Computed values

The Fe_Ga–V_N center in alpha-GaN (charge +2, spin 2, about Cs symmetry, nucleus: Ga with 3 N at 1.87 to 1.88 Å, 3.66 Å from the atom with the most spin) was studied in PBEsol on HSE06 geometries, where its nuclear quadrupole coupling constant (NQCC) of gallium-69 equals 98.6 MHz and its N↑ − N↓ in the atom's Voronoi cell equals -0.045 electrons.